{"formula": "SiO2 on 4H-SiC(1-100)", "case": "Si atom (bonded to 4 O at 1.58 to 1.80 Å; 2.6 Å from the defect's centre; 3.8 Å into the amorphous SiO2 from the interface) at an O vacancy (charge +2; 5.4 Å into the amorphous SiO2 from the interface) in a stack", "xc": "PBEsol ΔSCF on HSE06 geometries", "remark": "atoms' shifts narrowly missed their lab check; one small model of the interface; a final state kept from drawing electrons into an empty level; the frozen core made Si's shifts 12% too large in test molecules", "Si 2p BE shift vs. the same atom without the defect [eV]": 2.14, "initial-state contribution to the Si 2p core-level shift relative to the same atom without the defect [eV]": 2.31, "Si 2p chemical shift due to final-state effects, relative to the same atom in the defect-free system [eV]": -0.17}
{"formula": "Si4O5N2/Si(001) interface", "case": "Si atom (bonded to 2 O at 1.63 Å and 2 N at 1.71 to 1.78 Å; bonded to the added O; 4.1 Å into the amorphous Si4O5N2 from the interface) at a Si dangling bond (backed by two N and one O) with added OH (charge 0; 4.2 Å into the amorphous Si4O5N2 from the interface) in a stack", "xc": "PBEsol ΔSCF on HSE06 geometries", "remark": "atoms' shifts narrowly missed their lab check; one small model of the interface; the frozen core made Si's shifts 12% too large in test molecules; includes this model's interface dipole", "Si 2p core-level binding-energy shift ΔE_B from the average peak position inside the pristine silicon [eV]": 3.19, "initial-state contribution to the Si 2p core-level shift relative to the mean line position inside the defect-free Si [eV]": 1.45, "total minus initial-state Si 2p binding energy shift, both relative to the interior average of the defect-free Si [eV]": 1.74}